Crystal & Symmetry & System & Method & Remark & Result \\
\hline
hexagonal La₃RhPt₂In₃ & P6̄2m & - & MACE-MPA-0 (machine-learned potential) & - & Hill shear modulus 27.80 GPa; Young's modulus (Voigt–Reuss–Hill average) 74.91 GPa; elastic stiffness coefficient c11 112.9 GPa; elastic stiffness coefficient c12 59.83 GPa; elastic stiffness coefficient c13 72.99 GPa; elastic stiffness coefficient c33 98.02 GPa \\
orthorhombic InGa₇P₂As₆ & Cmm2 & - & DSH & - & theoretical widest band gap in the vicinity of the Fermi level 1.611 eV; theoretical electronic gap between occupied and empty levels 1.611 eV \\
Pt2In3 & P-3m1 & Pd substituting for In (6-fold site), 1 in 18 & DFT-PBEsol & - & substitution energy 0.56 eV \\
monoclinic IrCo₅ & Cm & - & DFT-PBEsol & - & unit-cell parameter a 9.164 Å; unit-cell parameter b 2.543 Å; unit-cell edge length c 5.927 Å \\
ScZr3Pd12 & P4/mmm & Co substituting for Pd (site 4 of 5), 1 in 24 & DFT (r2SCAN) & - & substitution energy 1.59 eV \\
monoclinic Cd₆SSe₃Te₂ & Pm & Sb substituting for Te (site 1 of 2), 1 out of 8 & BEEF-vdW & doubtful: it includes the strain energy of another functional's geometry & substitution energy 1.50 eV \\
tetragonal ThMn₁₂ & I4/mmm & Mo substituting for Mn (14-fold site), 1 out of 24 & DFT (r2SCAN) & doubtful & density of states N(E) averaged over approximately EF ± 0.4 eV 0.809 states/eV per atom; electron spin polarization in an energy window around EF 5.44 %; net spin magnetization integrated over the cell 11.73 μB; largest on-site spin moment 3.884 μB \\
hexagonal Ti₆TaSiC₄ & P6̄m2 & - & r2SCAN+SOC & - & density of states N(E) averaged over approximately EF ± 0.4 eV 0.443 states/eV per atom \\